Computed values

| crystal | symmetry | case | functional | remark | result |
|---|---|---|---|---|---|
| Ba₃SrAg₄Se₆ | Cm | -1% biaxial strain in the (100) plane | PBEsol | - | lowest zone-center optical phonon frequency (negative if imaginary) 39.54 1/cm |
| MgZnSSe | R3m | -1.5% biaxial strain in the (10-10) plane | HSEsol | - | calculated energy gap 2.6 eV |
| AlTeSe | P1 | - | HSE06 | - | calculated lowest direct band-gap energy E_dir 1.598 eV |
| La₂AuCuGe₂ | P3m1 | - | PBEsol | - | calculated energy gap 0.0 eV |
| alpha-Sr₂VO₄ | I4/mmm | +3% biaxial strain in the (001) plane, other dimensions held | rMS-RPBEl | - | N(E) within ~0.2 eV of E_F 0.487 states/eV per atom; spin polarisation in the vicinity of the Fermi level 99.98 %; maximum local spin moment 1.020 μB; strain energy E_s 18.76 meV/atom; average in-plane stress (tensile positive) 6.188 GPa |
| Ag2CuAl3 | P3m1 | - | PBEsol | - | c33 223.9 GPa; c44 41.73 GPa; intraband plasma frequency ω_p (isotropic average) 6.792 eV; basal-plane Drude plasma energy ħω_p 7.041 eV; unscreened plasma frequency along c 6.264 eV; product of resistivity and electron mean free path, averaged over directions 10.82 10⁻¹⁶ Ω m² |
| NaLi₂BiBr₆ | R3̄ | - | PET-OMat-S (machine-learned potential) | - | formation enthalpy -1.4 eV per atom |
| Al₅AsSb₄ | Imm2 | at 1 GPa | mBJ | - | calculated energy gap 1.6 eV |
| WNi₄ | R3̄m | - | EAM (force field) | without LO-TO splitting | highest phonon wavenumber at q = 0 (without LO–TO splitting) 286 1/cm |
| LuScCu₄O₈ | I4̄ | - | PBEsol | - | magnetic moment 0.1 μB/atom |
| Sr₄As₂BrI | R3̄m | - | HISS | - | θ_D^el 210.6 K |
| K₄InI₃Br₂ | C2/m | +3% uniaxial strain along [010] | DD-r2SCANH | - | calculated energy gap 4.7 eV |
| KCdP | P63/mmc | - | PBEsol | - | lowest zone-center optical phonon frequency (negative if imaginary) 47.13 1/cm; average lattice thermal conductivity at room temperature 2.440 W/mK; κ_L along the c axis at room temperature 1.005 W/mK; isotropic average of the lattice thermal conductivity tensor at room temperature in the absence of isotopic disorder 2.481 W/mK |
| LuYTa2O8 | P2 | - | HSE06 | - | lowest zone-center optical phonon frequency (negative if imaginary) 92.49 1/cm |
| Nb2Mn3Sn | R-3m | on the lattice of Nb2Mn3Ge | mBEEF | - | N(E) within ~0.2 eV of E_F 0.906 states/eV per atom; spin polarisation in the vicinity of the Fermi level -19.55 %; maximum local spin moment 2.070 μB |
| GaAl2BSb4 | R3m | - | SCAN+rVV10 | - | cell volume per atom 26 Å³/atom |
| Cd₂Zr₃O₈ | C2/m | - | mBEEF | - | cell volume per atom 14 Å³/atom |
| antiperovskite Ni₃InC | - | - | PBEsol | - | ν (Hill average) 0.338; v_L (polycrystal) 5.923 km s⁻¹; transverse acoustic velocity v_T in polycrystalline form 2.929 km s⁻¹; θ_D^el 438.1 K |
| Au₂CS₃ | P2₁/m | - | HISS | - | calculated energy gap 0.9 eV |
| LaIr₂B₂N | I4/mmm | +1.6% uniaxial strain along [001], other dimensions held | r2SCAN | without LO-TO splitting | highest phonon wavenumber at q = 0 (without LO–TO splitting) 1010 1/cm |
| CaAlSi | I4₁md | - | SevenNet-l3i5 (machine-learned potential) | - | c44 25.41 GPa; ν (Hill average) 0.297; v_L (polycrystal) 6.259 km s⁻¹; transverse acoustic velocity v_T in polycrystalline form 3.360 km s⁻¹; θ_D^el 397.5 K |
| Cs₂SrCdBi₂ | P4̄m2 | - | PBEsol | - | lowest zone-center optical phonon frequency (negative if imaginary) 38.78 1/cm |
| Cs2Al2P2S | C2/m | -2% biaxial strain in the (001) plane | PBEsol | without LO-TO splitting | highest phonon wavenumber at q = 0 (without LO–TO splitting) 458 1/cm |
| Ta₃Mo₂ | I4/mmm | - | HSE06 | - | lowest zone-center optical phonon frequency (negative if imaginary) 38.31 1/cm |
| Ru₄AlGe₃ | Im3̄m | - | LDA | - | cell volume per atom 13 Å³/atom |
| YCuSn | P4/nmm | - | PBEsol | without LO-TO splitting | highest phonon wavenumber at q = 0 (without LO–TO splitting) 193 1/cm |
| BaIn₂TeSe₃ | C2 | -1% biaxial strain in the (100) plane | LAK | - | calculated lowest direct band-gap energy E_dir 2.441 eV |
| MnIr2 | Cmmm | +3.6% uniaxial strain along [010] | r2SCAN | - | lowest zone-center optical phonon frequency (negative if imaginary) 97.22 1/cm |
| Sr₆InGa₂Si₃ | C2 | - | MACE-MPA-0 (machine-learned potential) | - | incompressibility 35 GPa |
| BaCa2I6 | R-3m | - | r2SCAN+rVV10 | - | direction-averaged hole mass m_h (harmonic mean) 0.874 m0 |
| CuGa₄AlTe₈ | P4̄2m | - | HSE06 | without LO-TO splitting | highest phonon wavenumber at q = 0 (without LO–TO splitting) 320 1/cm |
| Cd₂SnGeAs₄ | I4̄2m | - | MS1 | - | N(E) within ~0.4 eV of E_F 0.135 states/eV per atom |